MnFe$_2$ZnN [#123] by PET-OMat-S (machine-learned potential) => Voigt–Reuss–Hill shear modulus 60.21 GPa, Hill-averaged Young's modulus 149.7 GPa, elastic stiffness coefficient c$_{11}$ 218.2 GPa, elastic stiffness coefficient c$_{12}$ 63.67 GPa, elastic stiffness coefficient c$_{13}$ 41.16 GPa, elastic stiffness coefficient c$_{33}$ 160.2 GPa